We ran DFT (r2SCAN) on Li2BaSiTe4 in I-42m and found that its ΔHf is -1.1 eV atom⁻¹.

We ran MACE-MPA-0 (machine-learned potential) on Ba2SrO3 in Fddd and found that its ΔHf is -2.7 eV atom⁻¹.

We ran vdW-DF3-opt1 on Hf2Nb2Se3STe4 in P1 (remark: doubtful: it includes the strain energy of another functional's geometry) and found that its ΔHf is -0.9 eV atom⁻¹.

We ran WC on SrBi2ZrO6 in R3 (remark: doubtful: it includes the strain energy of another functional's geometry) and found that its ΔHf is -2.2 eV atom⁻¹.

We ran DFT-LDA on FeNiTe in P-3m1 and found that its ΔHf is -0.1 eV atom⁻¹.

We ran BLYP on Sr5Mg in P-62m and found that its ΔHf is 0.0 eV atom⁻¹.

We ran PET-OMAD-S (machine-learned potential) on LiAl2In3S4Se4 in P-4 and found that its ΔHf is -0.8 eV atom⁻¹.

We ran DFT (PBEsol) on Zr2NiZn3 in P63/mmc and found that its ΔHf is -0.3 eV atom⁻¹.

When Y2SiS in I41/amd is calculated with optB88-vdW (remark: doubtful: it includes the strain energy of another functional's geometry), the ΔHf is -1.6 eV atom⁻¹.

When Ru2AgCu3 in Amm2 is calculated with hybrid DFT (HSE06) (remark: doubtful: it includes the strain energy of another functional's geometry), the ΔHf is 0.5 eV atom⁻¹.

When Sb5Se5S2 in C2/m is calculated with DFT (PBEsol), the ΔHf is -0.2 eV atom⁻¹.

When Ag6AsPO6 in R3 is calculated with MACE-MPA-0 (machine-learned potential), the ΔHf is -0.8 eV atom⁻¹.

When Fe8Si in I4/mmm is calculated with rMS-RPBEl (remark: doubtful: it includes the strain energy of another functional's geometry), the ΔHf is 0.1 eV atom⁻¹.

When Zr4N in Cmce is calculated with PET-OMat-S (machine-learned potential), the ΔHf is -0.8 eV atom⁻¹.

We ran mBEEF on Rb2WClBr5 in I4mm and found that its ΔHf is -1.3 eV atom⁻¹.

We ran MACE-MPA-0+D3(BJ) (machine-learned potential) on LiTlCl4 in C2/m and found that its ΔHf is -1.3 eV atom⁻¹.

We ran MACE-MPA-0 (machine-learned potential) on Zr8Au in I4/mmm (remark: doubtful: it relaxed to a cell whose proportions differ from the given one's by over 8%) and found that its ΔHf is -0.1 eV atom⁻¹.

We ran DFT (PBEsol) on Zr5Ti3Pd2Au2 in Imm2 and found that its ΔHf is -0.4 eV atom⁻¹.

When MgZnAl in P-62m is calculated with DFT (PBEsol), the ΔHf is -0.1 eV atom⁻¹.

We ran DFT-LDA on Ni7GaAs2 in I4/mmm (remark: doubtful: it includes the strain energy of another functional's geometry) and found that its ΔHf is -0.3 eV atom⁻¹.

When NiTa2S6 in C2/m is calculated with r2SCAN+rVV10 (remark: doubtful: it includes the strain energy of another functional's geometry), the ΔHf is -1.1 eV atom⁻¹.

We ran DFT (r2SCAN) on LaY3Lu4O12 in Pm (remark: doubtful: it includes the strain energy of another functional's geometry) and found that its ΔHf is -3.8 eV atom⁻¹.

When wadsleyite-type Zn2SiO4 is calculated with DFT-LDA (remark: doubtful: it includes the strain energy of another functional's geometry), the ΔHf is -2.3 eV atom⁻¹. In the lab, Zn2SiO4 (R-3) shows a formation enthalpy of -1636.7 kJ/mol (298 K).

We ran SevenNet-0 (machine-learned potential) on a sheet of SnTe2 in R-3m (1 monolayer) (remark: doubtful: it includes the strain energy of another functional's geometry) and found that its ΔHf is -0.2 eV atom⁻¹.